DFT results

compound  symmetry  case  functional  remark  result
the gas-phase dissociative ionization e⁻ + CH3CHFCH3 → CH3CFCH3⁺ + H + 2 e⁻  -  parent molecule: 2-fluoropropane  r2SCAN-D4//ωB97X-D3(BJ)  -  thermochemical threshold energy at 0 K 11.00 eV
W(cyclo[CCHCHCHCHCH]) adsorbed on Si-terminated tetragonal WSi2(112)  -  -  r2SCAN+rVV10//rev-vdW-DF2  the same calculation in rev-vdW-DF2 missed its lab check  formation energy (against W(s), CH4(g) and H2(g)) 6.04 eV
α-cristobalite SiO2(101) with 4.9 single silanols per nm²  -  band of the bend of OH bonded to Hf and Si (one mode per cell) at the reacting site after the step O-H* + HfBr4 → O-HfBr3* + HBr, 1.6 nm² cell  DFT (PBEsol)  such values missed their lab check in r2SCAN+rVV10; the product may have lower forms  harmonic wavenumber 1161 cm-1
bixbyite indium(III) oxide  -  Cu_{In} defect, charge +1, spin 3/2, on the In site with 6 O at a mean 2.18 Å, about C1 symmetry, nucleus: In with 5 O at 2.09 to 2.18 Å, 3.49 Å from the atom with the most spin  DD-PBE0 on HSE06 geometries  the ground state is unsure; the isotropic part lacks core polarization  isotropic ¹¹⁵In hyperfine coupling a -86.0 MHz; axial ¹¹⁵In hyperfine coupling b (A∥ = a + 2b) 0.93 MHz
bare (110) face of tungsten  -  HfCl4 adsorbed on a full inhibitor layer of dichlorodimethylsilane (bound by SiMe2Cl2 → SiC2H6* + 2 Cl*; 2.0 per nm²), less one molecule per cell,, 1.48 nm² of surface per supercell  transition-state theory on rev-vdW-DF2//r2SCAN+rVV10  not checked against measurements; the inhibitors move aside, over an unknown barrier; with estimated vibrations  Arrhenius activation energy of molecular desorption (250 °C) 2.55 eV; log10 of the rate constant of molecular desorption in s⁻¹ (150 °C) -12.1; log10 of the rate constant of molecular desorption in s⁻¹ (250 °C) -6.3; log10 of the rate constant of molecular desorption in s⁻¹ (350 °C) -2.3
amorphous Si3N4 surface with 4.3 NH2 nm⁻² and 4.3 NH nm⁻²  -  reaction N-H* + MoO2Cl2 → N-MoO2Cl* + HCl at a full inhibitor layer of phenol (bound by phenol → C6H5O* + H*; 1.7 per nm²), 1.16 nm² supercell, gas pressure 10 Pa  transition-state theory on r2SCAN+rVV10  not checked against measurements; its edge-sharing tetrahedra may be unusually reactive; one patch of a glass that a learned potential made; the slab has a lower form; with estimated vibrations  Arrhenius activation energy of the reaction from the adsorbed state (400 °C) 1.25 eV; log10 of the prefactor of the reaction from the adsorbed state in s⁻¹ (400 °C) 13.2; log10 of the rate constant of the reaction from the adsorbed state in s⁻¹ (400 °C) 3.8; log10 of the reverse rate constant in s⁻¹ (400 °C) 10.6; Arrhenius activation energy of desorption of the gaseous product (400 °C) 0.46 eV; log10 of the prefactor of desorption of the gaseous product in s⁻¹ (400 °C) 15.2
molybdenum (110) surface with adsorbed CH2CHCHCH2  -  slab area 1.12 × 10⁻¹⁴ cm² per cell  r2SCAN+rVV10//rev-vdW-DF2  -  mean adsorption energy per adsorbate (negative if bound) (0.9 per nm²) -3.27 eV; mean adsorption energy per adsorbate (negative if bound) (1.8 per nm²) -3.22 eV; mean adsorption energy per adsorbate (negative if bound) (2.7 per nm²) -3.12 eV; mean adsorption energy per adsorbate (negative if bound) (3.6 per nm²) -2.94 eV
HfCd  #129  cell and coordinates from the r²SCAN meta-GGA  PBEsol + Boltzmann transport with a constant mean free path  the same calculation in r2SCAN missed its lab check  apparent carrier density from the size of the mean Hall coefficient at 295 K 2.09 ×10²² cm⁻³; Hall mobility at 295 K per nm of mean free path 2.09 cm²/(V s)